Formula; Symmetry; Theory; Computed min. direct gap minus E_g (TASK mGGA) [eV]
β-Ca₃Al₂N₄; -; TASK; 0.00
FLiBe; Fd3̄m, no. 227; TASK; 0.02